Calculated properties

Formula  Space group  System  Theory  Remark  Result
gaseous GaMeCl2  -  name: dichloro(methyl)gallium  G0W0@ωB97X-D3(BJ)//ωB97X-D3(BJ)  not checked against measurements  binding energy of occupied level 8 counted down from the HOMO, degenerate levels counted once 23.0 eV; binding energy of occupied level 9 counted down from the HOMO, degenerate levels counted once 24.4 eV; binding energy of occupied level 10 counted down from the HOMO, degenerate levels counted once 25.1 eV; binding energy of occupied level 11 counted down from the HOMO, degenerate levels counted once 27.5 eV; binding energy of occupied level 12 counted down from the HOMO, degenerate levels counted once 27.5 eV
elementary reaction MoCl$_4$(ads) + SiCl$_3$(ads) → MoCl$_3$(ads) + SiCl$_4$(ads) on Mo/Si-terminated tetr-MoSi$_2$(110)  -  -  harmonic transition-state theory on r²SCAN+rVV10//rev-vdW-DF2  the same calculation in rev-vdW-DF2 missed its lab check on barriers  log10 k$_{fwd}$ (s⁻¹ per site, unit coverages) at 200 °C 2.3; log10 k$_{fwd}$ (s⁻¹ per site, unit coverages) at 300 °C 4.3; log10 k$_{fwd}$ (s⁻¹ per site, unit coverages) at 400 °C 5.6; log10 of the site-normalized backward rate constant in s⁻¹ at unit coverages, 300 °C 10.4
a single Co adatom on two layers of pseudomorphic Re on Ru(0001)  -  -  r²SCAN+rVV10  the added element's arrangement is assumed  d$_{min}$(adatom–Re) at the lowest-energy adsorption site 2.47 Å; Δz from the clean surface's topmost atom, at the most stable binding site 1.93 Å; Bader charge at the most stable site 0.11 e; magnitude of the adatom's Hirshfeld magnetic moment (spin only) at the lowest-energy site 2.04 Bohr magnetons; hcp-site energy referenced to the fcc site -0.076 eV
reaction Pt(acac)2(g) + Si2H6(g) → Pt(s) + 2 SiH3OC(CH3)(CHC(CH3)(O))(g)  -  acac: acetylacetonate  ωB97M(2) with measured sublimation enthalpies  the same calculation in ωB97M-V missed its lab check  ΔH$_r$ at 298 K -2.29 eV
Si(111):F with one F per top Si  -  etch step ClF(g) → Cl (on the site's own Si) + F (on the site's own Si), with the surface's Si-Si (the named bond) and Si-F parted, and Si-F formed (the first reaction of ClF near the Si-Si back bond of (*Si)3SiF), cell area 1.15 nm²  r²SCAN+rVV10  -  ZPE(TS) − ZPE(adsorbed state) -0.05 eV; ZPE correction to E$_{TS}$ (referenced to separated reactants) -0.02 eV; ΔZPE of adsorption before reaction 0.03 eV; zero-point vibrational energy correction to the reaction energy, separated reactants to product 0.06 eV
wurtzite gallium nitride  P6$_3$mc, no. 186  defect pair of a Ca-for-Ga substitution and a S-for-N substitution, spin magnetic moments of 1 and 0 μB in charge states +1 and 0, respectively  HSE06 + one-dimensional multiphonon theory  the carrier changes its orbital on the way; from an extrapolated curve; such values missed their lab check badly, and real capture can be far faster  direct multiphonon hole capture cross-section at 300 K, charge state 0 1.2e-14 cm²; direct multiphonon hole capture cross-section at 150 K, charge state 0 1.7e-14 cm²; direct multiphonon hole capture cross-section at 450 K, charge state 0 9.5e-15 cm²; hole trapping coefficient at 300 K via direct multiphonon emission, trap charge state 0 prior to capture 1.2e-07 cm³/s; thermal activation energy of σ$_p$ near 300 K, hole capture by the defect in charge state 0 -0.01 eV
LiNbO$_3$ (lithium niobate)  R3c, no. 161  (10$\bar{1}$1) slab, LiNbO$_3$-type, slab thickness 16.9 Å, relaxation in 1×1 periodicity, corrugated cleavage interlocking by 0.60 Å, O outermost on each face, O lying 1.71 Å under the outermost atom of one face  DFT-r2SCAN  may depend on the slab's thickness; the slab may have begun to change phase, so it may depend on the thickness  atomic displacement along the outward surface normal from the bulk-truncated position 0.07 Å; magnitude of the lateral shift from the unrelaxed bulk position 0.19 Å; partial charge from Bader analysis -1.19 e; shortest oxygen-niobium distance 1.877 Å
Si-site vacancy close to the SiO$_2$/4H-SiC interface, model 3 with SiO$_2$ on both polar faces  -  site bonded to 3 C + 1 O, 0.6 Å into 4H-SiC from interface 1 on its Si face (0001) against SiO$_2$  TASK  one site in one model; a metastable level in HSE06; the defect moves or rebonds away from this site; includes a wider rearrangement of the stack; the same calculation in HSE06 missed its lab check  0/-1 CTL referenced to the 4H-SiC VBM 1.80 eV